Calculated properties

We ran vdW-DF-C09 on SnPtS3Se [P3m1] (-2.4% biaxial strain in the (0001) plane) and found that its calculated band gap is 0.42 eV.
We ran PBE on InCuS [Cmme] and found that its formation energy is -0.08 eV/atom.
We ran PBE on K2Cd2PSb [P3m1] and found that its volume is 36.2 Å³/atom.
When NbReS2Se2 [P-6m2, No. 187] (uniaxial ε_[1-100] = +2%, ε⊥ = 0) is calculated with r²SCAN+D3(BJ), the mean distance to the nearest neighbour is 2.493 Å, the shortest distance from Re to its first shell of neighbours is 2.410 Å and the longest distance from Re to its first shell of neighbours is 2.421 Å.
When greenockite (cadmium sulfide) (under +6.75% shear between [0001] and [1-100]) is calculated with PBEsol, the mean distance to the nearest neighbour is 2.519 Å, the shortest distance from S to its first shell of neighbours is 2.519 Å and the longest distance from S to its first shell of neighbours is 2.530 Å.
When NaLiCu2Se2 [P4mm, No. 99] is calculated with PW91, the calculated band gap is 0.28 eV.
When LiCrNBr [P-6m2] (at 4 GPa) is calculated with PBE+D3(BJ), the density of states within about 0.2 eV of the Fermi level is 0.459 states/eV per atom, the spin polarisation near the Fermi level is 82.99 % and the largest spin moment on one atom is 2.094 μB.
When PtNi [R-3m, No. 166] is calculated with CHGNet 0.3.0 (machine-learned potential), the volume is 13.5 Å³/atom.
When ordered Sc0.5In0.5N [R-3m, No. 166] (biaxially strained by -0.5% in the (0001) plane) is calculated with PBE, the strain normal to the (0001) plane is 0.248 %.
We ran PBEsol on InGa2PSb2 [I-4m2, No. 119] and found that its shear modulus (Hill average) is 27.76 GPa, its Young's modulus (Hill average) is 71.27 GPa, its elastic constant C11 is 93.98 GPa, its elastic constant C12 is 28.94 GPa, its elastic constant C13 is 41.23 GPa and its elastic constant C33 is 83.80 GPa.
When HfTiZr2O8 [I-42m, No. 121] (biaxially strained by +1.5% in the (001) plane) is calculated with B3LYP, the calculated smallest direct gap is 5.416 eV.
When CsLuScCAs [Pmm2, No. 25] is calculated with PET-OMat-S (machine-learned potential), the volume is 31.2 Å³/atom.
When HgZnNCl [P3m1, No. 156] is calculated with PBE+D3(BJ), the volume is 21.2 Å³/atom.
We ran PBE on YNi4Ga4Al4 [I4/mmm, No. 139] and found that its lattice constant a is 8.616 Å and its lattice constant c is 5.070 Å.
When As2I2F11 [C2, No. 5] is calculated with LDA, the density of states within about 0.4 eV of the Fermi level is 0.147 states/eV per atom.
We ran PET-MAD-S 1.6+D3(BJ) (machine-learned potential) on Al5N4As [I-4, No. 82] and found that its volume is 12.2 Å³/atom.